Computed values

Within DFT-PBE, gamma titanium aluminide (+1% uniaxial strain along [100]) is found to have a lowest optical phonon at the zone centre (negative if imaginary) of 262.0 cm⁻¹.
rutile tin dioxide (space group #136) (+2.4% shear strain between [100] and [001]) was studied in PET-MAD-S 1.6 (machine-learned potential), where its lowest optical phonon at the zone centre (negative if imaginary) equals 115.5 cm⁻¹.
Within SevenNet-l3i5 (machine-learned potential), HfRuSi (space group F-43m) is found to have a lowest optical phonon at the zone centre (negative if imaginary) of 84.72 cm⁻¹.
Within CHGNet 0.3.0 (machine-learned potential), tetragonal SrInVO4 (space group #107) is found to have a lowest optical phonon at the zone centre (negative if imaginary) of -191.4 cm⁻¹.
orthorhombic GeSi7 (space group #38) was studied in Tersoff (force field), where its lowest optical phonon at the zone centre (negative if imaginary) equals 136.8 cm⁻¹.
trigonal Mg2ZnS3 (space group #156) was studied in MACE-MPA-0 (machine-learned potential), where its lowest optical phonon at the zone centre (negative if imaginary) equals 64.08 cm⁻¹.
monoclinic ScInAlN3 (space group #12) was studied in DFT-PBEsol, where its lowest optical phonon at the zone centre (negative if imaginary) equals 116.4 cm⁻¹, its mean electronic relative permittivity equals 8.151 and its long-wavelength refractive index (mean over directions) equals 2.855.
tetragonal NaAgBr2 (space group #123) was studied in PET-MAD-S 1.6 (machine-learned potential), where its lowest optical phonon at the zone centre (negative if imaginary) equals 44.52 cm⁻¹.
Within DFT-PBEsol, zinc-blende CdS (space group F-43m) (-1.5% biaxial strain in the (110) plane) is found to have a lowest optical phonon at the zone centre (negative if imaginary) of 238.2 cm⁻¹.
tetragonal Cs2BrI (space group #123) was studied in DFT-PBE, where its lowest optical phonon at the zone centre (negative if imaginary) equals 22.43 cm⁻¹.
Within DFT-PBEsol, alpha-GeTe (space group R3m) (-0.8% biaxial strain in the (0001) plane) is found to have a lowest optical phonon at the zone centre (negative if imaginary) of 87.30 cm⁻¹.
orthorhombic TaRuRhCo (space group #47) was studied in DFT-PBE, where its lowest optical phonon at the zone centre (negative if imaginary) equals 127.0 cm⁻¹.
tetragonal AlCu (space group #123) (-2.25% uniaxial strain along [110], other dimensions held) was studied in DFT-PBEsol, where its lowest optical phonon at the zone centre (negative if imaginary) equals 225.2 cm⁻¹.
Within DFT-PBEsol, tetragonal MgN2 (space group #139) is found to have a lowest optical phonon at the zone centre (negative if imaginary) of 186.0 cm⁻¹.
Within DFT-r2SCAN, NaTl-type lithium aluminide is found to have a lowest optical phonon at the zone centre (negative if imaginary) of 274.1 cm⁻¹.
monoclinic CuSbCl4 (space group #10) was studied in PBE+D3(BJ), where its lowest optical phonon at the zone centre (negative if imaginary) equals -83.99 cm⁻¹.
trigonal Cd6SSe4Te (space group #156) was studied in MACE-MPA-0 (machine-learned potential), where its lowest optical phonon at the zone centre (negative if imaginary) equals 20.61 cm⁻¹.
orthorhombic In2GaN2As (space group #44) was studied in DFT-PBE, where its lowest optical phonon at the zone centre (negative if imaginary) equals 80.01 cm⁻¹.
A two-dimensional (2D) nanosheet of SnCdO2 was studied in DFT (LDA), where its lowest optical phonon at the zone centre (negative if imaginary) equals 124.5 cm⁻¹.
Within MACE-MPA-0 (machine-learned potential), Cu2AsCl (space group P3m1) is found to have a lowest optical phonon at the zone centre (negative if imaginary) of 33.36 cm⁻¹.
trigonal InGaP2 (space group #156) was studied in DFT-r2SCAN, where its lowest optical phonon at the zone centre (negative if imaginary) equals 48.02 cm⁻¹.
cubic Pt3Au (space group #221) (on the lattice of Ni3Au) was studied in MACE-MPA-0 (machine-learned potential), where its lowest optical phonon at the zone centre (negative if imaginary) equals 186.5 cm⁻¹.
tetragonal WSi2 (space group I4/mmm) was studied in DFT-PBE, where its lowest optical phonon at the zone centre (negative if imaginary) equals 253.1 cm⁻¹.
tetragonal Al2AsP (space group #115) (+3% uniaxial strain along [001], other dimensions held) was studied in DFT (LDA), where its lowest optical phonon at the zone centre (negative if imaginary) equals 121.0 cm⁻¹ and its mean electronic relative permittivity equals 9.073.
rhombohedral Ge5SiN8 (space group #166) was studied in MACE-MPA-0 (machine-learned potential), where its lowest optical phonon at the zone centre (negative if imaginary) equals 158.2 cm⁻¹.
rhombohedral Ca4Li2PbBi (space group #166) was studied in PET-OMAD-S (machine-learned potential), where its lowest optical phonon at the zone centre (negative if imaginary) equals 50.27 cm⁻¹.
Within DFT-PBEsol, omeiite (OsAs2) is found to have a lowest optical phonon at the zone centre (negative if imaginary) of 130.1 cm⁻¹.
α-gallium (+1.2% biaxial strain in the (100) plane) was studied in DFT-PBEsol, where its lowest optical phonon at the zone centre (negative if imaginary) equals 63.21 cm⁻¹.
Within GFN1-xTB (tight binding), Ga4P3As (space group Pmm2) is found to have a lowest optical phonon at the zone centre (negative if imaginary) of 68.77 cm⁻¹.
Within DFT-PBE, AuZn3 (space group R-3m) is found to have a lowest optical phonon at the zone centre (negative if imaginary) of 45.19 cm⁻¹.
Within r²SCAN+rVV10, hexagonal TaSe2 (tantalum diselenide) (space group #194) (+1.5% biaxial strain in the (0001) plane) is found to have a lowest optical phonon at the zone centre (negative if imaginary) of 17.28 cm⁻¹.
Within rSCAN, rutile germanium dioxide (space group #136) is found to have a lowest optical phonon at the zone centre (negative if imaginary) of 160.8 cm⁻¹.